Simulation summary

GdScCu₂O₂Te₂ [P4mm, no. 99]; DFT-HSE06 (remark: doubtful); directionally averaged hole effective mass (harmonic mean): 0.440 m₀
NbSe₂IBr [P1̄, no. 2]; r2SCAN+D3(BJ) (remark: doubtful); directionally averaged hole effective mass (harmonic mean): 1.485 m₀
Lu₂ScInN₄ [P4/mmm, no. 123]; DFT-r2SCAN; directionally averaged hole effective mass (harmonic mean): 0.227 m₀
VInBiF6 [P3]; DFT-PBEsol (remark: doubtful: the gap is so narrow that the bands may be inverted); directionally averaged hole effective mass (harmonic mean): 4.397 m₀
LuScCu₂O₂S₂ [P4mm, no. 99]; PBEsol+U+D3(BJ)-ATM; directionally averaged hole effective mass (harmonic mean): 0.595 m₀; shear modulus (VRH average): 37.57 GPa; Young's modulus (Voigt–Reuss–Hill average): 101.5 GPa; C11: 227.0 GPa; C12: 74.05 GPa
Be₃Zn₂O₅ [R3m, no. 160]; DFT-PBEsol; directionally averaged hole effective mass (harmonic mean): 1.351 m₀
GaNbO₄ [F4̄3m, no. 216]; DFT-PBEsol (remark: doubtful); directionally averaged hole effective mass (harmonic mean): 3.805 m₀
Ga₂AlSbAs₂ [Cm, no. 8]; DFT (LDA); directionally averaged hole effective mass (harmonic mean): 0.106 m₀
Na₂HgSiSe₄ [I4̄2m, no. 121]; DFT-r2SCAN; directionally averaged hole effective mass (harmonic mean): 0.916 m₀
HgZnSe2 [Pmn21]; TASK (remark: doubtful); directionally averaged hole effective mass (harmonic mean): 0.258 m₀
Cd3MoN4 [Pmn21]; HISS (remark: doubtful); directionally averaged hole effective mass (harmonic mean): 1.234 m₀
ZnSiN2 [I-42d]; AK13; directionally averaged hole effective mass (harmonic mean): 1.377 m₀
Al₂Ga₂GeSb₂Te [C2, no. 5]; DFT (LDA); directionally averaged hole effective mass (harmonic mean): 0.198 m₀; mixing enthalpy with respect to I4̄2m Ga₄GeSb₂Te and I4̄2m Al₄GeSb₂Te: 1.721 meV/atom
Cd₂Hg₃Zn₃S₈ [P3m1, no. 156]; DFT-r2SCAN; directionally averaged hole effective mass (harmonic mean): 0.357 m₀
Zn₂HfO₄ [C2/m, no. 12]; DFT-r2SCAN; directionally averaged hole effective mass (harmonic mean): 1.370 m₀
Li₃Ag₂AuF₆ [C2/m, no. 12]; r2SCAN+D3(BJ)-ATM (remark: doubtful); directionally averaged hole effective mass (harmonic mean): 0.914 m₀
H₂AlBr₅ [P1, no. 1]; MGGAC (remark: doubtful); directionally averaged hole effective mass (harmonic mean): 4.170 m₀
HgAsAlSeTe₃ [P1, no. 1]; rev-vdW-DF2 (remark: doubtful); directionally averaged hole effective mass (harmonic mean): 0.570 m₀
CdBe₄S₄Se [I4̄m2, no. 119]; DFT-r2SCAN; directionally averaged hole effective mass (harmonic mean): 0.530 m₀
La2In2TeSe3 [Pm]; DFT-HSE06 (remark: doubtful: the gap is so narrow that the bands may be inverted); directionally averaged hole effective mass (harmonic mean): 0.220 m₀
BiSb3P4Te4 [P1]; vdW-DF-cx (remark: doubtful: the gap is so narrow that the bands may be inverted); directionally averaged hole effective mass (harmonic mean): 0.425 m₀
Rb2Pt3Se4 [Fmmm]; vdW-DF-cx; directionally averaged hole effective mass (harmonic mean): 0.618 m₀
BaSrNBr [R3m, no. 160]; vdW-DF2 (remark: doubtful); directionally averaged hole effective mass (harmonic mean): 6.198 m₀
Sr2SiO4 [Fddd]; DFT (LDA) (remark: doubtful); directionally averaged hole effective mass (harmonic mean): 2.147 m₀
Ba₂CaGeTe₄ [P2/m, no. 10]; MVS (remark: doubtful); directionally averaged hole effective mass (harmonic mean): 0.532 m₀
ZnInGaTe₄ [I4̄, no. 82]; DFT-PBEsol; directionally averaged hole effective mass (harmonic mean): 0.179 m₀; shear modulus (VRH average): 18.67 GPa; Young's modulus (Voigt–Reuss–Hill average): 47.05 GPa; C11: 50.69 GPa; C12: 29.44 GPa; C13: 22.33 GPa
LuAuTe₂ [R3̄m, no. 166]; BLYP; directionally averaged hole effective mass (harmonic mean): 0.320 m₀
CaBiS₂Cl [C2/m, no. 12]; WC; directionally averaged hole effective mass (harmonic mean): 1.821 m₀
TlMgScI₂Br₄ [C2, no. 5]; DFT-PBEsol; directionally averaged hole effective mass (harmonic mean): 1.363 m₀; shear modulus (VRH average): 6.62 GPa; Young's modulus (Voigt–Reuss–Hill average): 17.61 GPa; Hill-averaged Poisson ratio: 0.330; longitudinal wave speed cL in a polycrystal: 2.389 km s⁻¹
NaLi₂YP₂ [P3̄m1, no. 164]; TASK; directionally averaged hole effective mass (harmonic mean): 0.362 m₀
KRb3Pd2O4 [Cm]; r2SCAN+D3(BJ) (remark: doubtful); directionally averaged hole effective mass (harmonic mean): 1.860 m₀
CsAsS₂ [R3̄m, no. 166]; TASK; directionally averaged hole effective mass (harmonic mean): 0.767 m₀